Calculated properties

According to PBEsol, OsS₂ (Pnnm, no. 58) has a ρ of 9.250 g/cc, an average nearest-neighbor distance ⟨dNN⟩ of 2.317 Å, an a-axis lattice constant of 4.506 Å, a b-axis length of 5.617 Å, a c of 3.608 Å and an average distance from the Os site to its 6 nearest neighbors of 2.332 Å. In experiments on OsS2 (cubic, Pa-3), the density is 9.47 g/cm³.
At the PBEsol level, RhS2 (P42/mnm) shows a ρ of 5.390 g/cc, an average nearest-neighbor distance ⟨dNN⟩ of 2.306 Å, an a-axis lattice constant of 5.293 Å, a c of 3.673 Å and an average distance from the S site to its 3 nearest neighbors of 2.323 Å.